Q: What does r²SCAN give for Bi$_{4}$TaO$_{8}$Cl (P4/mmm, No. 123)?
A: The average net Bader charge per Bi atom is 1.95 e, the average net Bader charge per Ta atom is 3.05 e, the average net Bader charge per O atom is -1.26 e and the average net Bader charge per Cl atom is -0.78 e.

Q: What does r²SCAN give for La2CuTi3O10 (I-4m2)?
A: The DOS effective mass m$_{d}$* of the conduction band is 4.7 mₑ, the conduction band effective density of states N$_{c}$ at room temperature is 2.6e+20 cm⁻³, the separation between the lowest conduction band and the next one of the same spin is 1.67 eV, the hole effective mass m$_{p}$* is 2.5 mₑ, the hole DOS mass m$_{dh}$ is 4.2 mₑ and the valence-band effective DOS at room temperature is 2.1e+20 cm⁻³.

Q: What does r²SCAN give for AuGe$_{13}$Si$_{17}$P (Pm, No. 6) (remark: metallic, and in good metals electrons carry most of the heat)?
A: The Pugh's ductility index (B/G) is 1.54, the speed of sound (longitudinal) is 6.26 km/s, the shear wave velocity is 3.69 km/s, the Debye-averaged speed of sound is 4.09 km/s, the Θ$_{D}$ is 441 K and the κ$_{ph}$,min is 0.99 W/mK.

Task: estimate the r²SCAN result for CsBaHgF$_{6}$ (Imma, No. 74).
Answer: ΔE to next VB (same spin) 0.01 eV

Task: estimate the HSE06 result for TlAgS (Pnma, No. 62).
Answer: calculated energy gap 1.1 eV

Task: estimate the r2SCAN+SOC result for AgHg$_{2}$RhF$_{8}$ (P2/m, No. 10).
Answer: VB spin splitting 0.00 meV, spin-splitting parameter α of the valence band 0.00 eV Å, spin-orbit-induced spin splitting in the conduction band 0.00 meV and spin-splitting parameter α of the conduction band 0.00 eV Å

Task: estimate the r²SCAN result for La$_{6}$CoRhPt$_{2}$ (R3, No. 146).
Answer: V/N 30 Å³/atom

Task: estimate the r²SCAN result for Cr$_{5}$C$_{2}$ (C2/c, No. 15).
Answer: Fermi-level DOS projected onto Cr 3d orbitals (per eV per Cr atom) 0.82 and Fermi-level DOS projected onto C 2p orbitals (per eV per C atom) 0.077